Simulation summary

compound	symmetry	case	theory	calculated energy band gap [eV]
Al<sub>3</sub>Ga<sub>3</sub>P<sub>2</sub>Sb<sub>4</sub>	#156	+1.5% strain applied along the [11-20] axis	DFT (LDA)	0.00
Al<sub>2</sub>PtRu<sub>3</sub>Ti<sub>2</sub>	#123	-	r2SCAN+SOC	0.00
AlBGaP<sub>3</sub>	#156	+1.5% (0001) biaxial strain, out-of-plane dimension fixed	DFT-HSE06	1.79
Cu<sub>4</sub>MgTi	#216	using the MgHfCu<sub>4</sub> cell parameters	DFT-r2SCAN	0.00